Formula & Symmetry & Case & Functional & Remark & Electron effective mass m* [mₑ] \\
\hline
InAlO3 & P6_3/mmc, no. 194 & at 4.5 GPa & PBE+D3 & - & 0.27 \\
α-Cs3Sb2Cl9 & P321, no. 150 & at 4 GPa & DFT (PBEsol) & - & 0.39 \\
Mg3Al2N4 & C2/c, no. 15 & - & DFT (PBE) & - & 0.26 \\
Li5TaO5 & C2/m & - & DFT (PBEsol) & doubtful & 0.91 \\